amorphous In-Zn mixed oxide with a molar In-to-Zn ratio of 1:2, O atom (bonded to 2 In and 2 Zn; 3.66 Å from the defect) at an O vacancy (charge 0; the missing O was bonded to 2 In and 1 Zn; nearest metals In at 1.6 Å, Zn at 1.6 Å, In at 2.1 Å, Zn at 2.9 Å and Zn at 3.2 Å)
functional: HSE06 on r2SCAN geometries
remark: such values missed their lab check; a learned potential made the glass
NQCC C_Q for ¹⁷O: 4.14 MHz